{"compound": "adsorbate-free Pt (111) facet", "system": "surface Pt atom (bonded to 9 Pt, and to C of the adsorbate; 0.2 Å above the adsorbate-free surface's top heavy atom) beside the adsorbed product of the step ZnEt2 → ZnEt* + Et*, surface coverage 0.94 nm⁻²", "method": "r2SCAN+rVV10", "remark": "the program warned about the relaxation's electronic state; the product may have lower forms", "length of the shortest platinum–platinum bond [Å]": 2.78, "max. Pt-Pt bond distance [Å]": 2.93, "d(Pt–C_ads) [Å]": 2.07}